Compound  Symmetry  Functional  Result  measured
Cd$_{2}$BeZnS$_{2}$Se$_{2}$  Pm, no. 6  r²SCAN  calculated density 4.826 g/cm^3; nearest-neighbor distance averaged over all atoms 2.306 Å; lattice parameter along the a axis 6.513 Å; unit-cell parameter b 3.967 Å; lattice parameter c 6.943 Å; conventional-cell β 90.19 degrees  -
YGa$_{3}$  Pm-3m, no. 221  r²SCAN  calculated density 6.472 g/cm^3; nearest-neighbor distance averaged over all atoms 3.001 Å; lattice parameter along the a axis 4.245 Å; mean Ga-site bond distance (CN = 12) 3.001 Å  -
NaHSe  C2, no. 5  GGA-PBEsol  calculated density 2.307 g/cm^3; nearest-neighbor distance averaged over all atoms 1.963 Å; lattice parameter c 7.635 Å; first-shell ⟨d⟩ at the Se site 1.488 Å  -
Ti$_{2}$Mg  Cmcm, no. 63  r²SCAN  calculated density 3.608 g/cm^3; nearest-neighbor distance averaged over all atoms 2.863 Å; lattice parameter along the a axis 2.961 Å; unit-cell parameter b 15.18 Å; lattice parameter c 4.917 Å; mean Mg-site bond distance (CN = 12) 2.972 Å  -
K$_{2}$SnGeTe$_{4}$  Fmm2, no. 42  GGA-PBEsol  calculated density 3.841 g/cm^3; nearest-neighbor distance averaged over all atoms 2.841 Å; lattice parameter along the a axis 8.422 Å; unit-cell parameter b 10.41 Å; lattice parameter c 15.39 Å; mean K-site bond distance (CN = 4) 3.399 Å  -
SrPt2Cd3  P6/mmm  GGA-PBEsol  calculated density 10.54 g/cm^3; nearest-neighbor distance averaged over all atoms 2.865 Å; lattice parameter along the a axis 5.801 Å; lattice parameter c 4.407 Å; mean Cd-site bond distance (CN = 8) 2.834 Å  -
Ca$_{2}$Zn$_{3}$Si  R-3m, no. 166  r²SCAN  calculated density 4.427 g/cm^3; nearest-neighbor distance averaged over all atoms 2.855 Å; lattice parameter along the a axis 5.378 Å; lattice parameter c 13.68 Å; mean Zn-site bond distance (CN = 12) 2.960 Å  -
HfTi$_{3}$Pd$_{2}$  P4mm, no. 99  r²SCAN  calculated density 8.820 g/cm^3; nearest-neighbor distance averaged over all atoms 2.757 Å; lattice parameter along the a axis 3.138 Å; lattice parameter c 10.23 Å; first-shell ⟨d⟩ at the Pd site 2.909 Å  -
GePtS$_{3}$Se  C2/m, no. 12  r²SCAN  calculated density 5.907 g/cm^3; nearest-neighbor distance averaged over all atoms 2.409 Å; lattice parameter along the a axis 11.95 Å; unit-cell parameter b 7.241 Å; lattice parameter c 6.912 Å; conventional-cell β 123.6 degrees  -
CaLaIr  I4mm  r²SCAN  calculated density 7.095 g/cm^3; nearest-neighbor distance averaged over all atoms 2.989 Å; lattice parameter along the a axis 3.561 Å; lattice parameter c 13.70 Å; mean Ir-site bond distance (CN = 8) 3.013 Å  -
AgCl  P6$_{3}$/mmc, no. 194  r²SCAN  calculated density 5.635 g/cm^3; nearest-neighbor distance averaged over all atoms 2.781 Å; lattice parameter along the a axis 3.705 Å; lattice parameter c 7.106 Å; mean Cl-site bond distance (CN = 6) 2.781 Å  AgCl (rock salt, Fm-3m): density = 5.59 g/cm³
Ca3SbBrCl2  P4/mmm  r²SCAN  calculated density 3.016 g/cm^3; nearest-neighbor distance averaged over all atoms 2.973 Å; lattice parameter along the a axis 6.038 Å; lattice parameter c 5.931 Å; mean bond length at the Br site for 4-fold coordination 3.019 Å; mean bond length at the Cl site for 4-fold coordination 2.992 Å  -